Co1 Cr1 O6 Sb1 (space group #102) (300 K) was studied in r²SCAN+U, where its third-order force as a percentage of the second-order force for classical thermal displacements equals 13, its four-phonon percentage of the total scattering rate of heat-carrying phonons equals 2 and its wave-like tunneling share of κ_L in percent equals 2.
Within r²SCAN+rVV10, alpha-TiNI (space group Pmmn) (at 600 K) is found to have a third-order force as a percentage of the second-order force for classical thermal displacements of 21, a four-phonon percentage of the total scattering rate of heat-carrying phonons of 16 and a wave-like tunneling share of κ_L in percent of 4.
CaGe2NbO7 (space group C2) (at 300 K) was studied in r²SCAN, where its third-order force as a percentage of the second-order force for classical thermal displacements equals 16, its four-phonon percentage of the total scattering rate of heat-carrying phonons equals 23 and its wave-like tunneling share of κ_L in percent equals 31.
Within r²SCAN, Ge3 O4 (space group #135) (300 K) is found to have a third-order force as a percentage of the second-order force for classical thermal displacements of 14, a four-phonon percentage of the total scattering rate of heat-carrying phonons of 5 and a wave-like tunneling share of κ_L in percent of 5.
Fe1 Mn1 O8 P2 (space group #31) (600 K) was studied in r²SCAN+U, where its third-order force as a percentage of the second-order force for classical thermal displacements equals 18, its four-phonon percentage of the total scattering rate of heat-carrying phonons equals 16 and its wave-like tunneling share of κ_L in percent equals 25.
GeP2Se6 (space group R3) (at 600 K) was studied in r²SCAN+rVV10, where its third-order force as a percentage of the second-order force for classical thermal displacements equals 25, its four-phonon percentage of the total scattering rate of heat-carrying phonons equals 11 and its wave-like tunneling share of κ_L in percent equals 9.
Within r²SCAN, ordered BeTe0.6Se0.4 (space group #119) (300 K) is found to have a third-order force as a percentage of the second-order force for classical thermal displacements of 16, a four-phonon percentage of the total scattering rate of heat-carrying phonons of 6 and a wave-like tunneling share of κ_L in percent of 0.00.
Within r²SCAN+rVV10, Ba4 Bi3 K1 O1 (space group #140) (300 K) is found to have a third-order force as a percentage of the second-order force for classical thermal displacements of 22, a four-phonon percentage of the total scattering rate of heat-carrying phonons of 15 and a wave-like tunneling share of κ_L in percent of 9.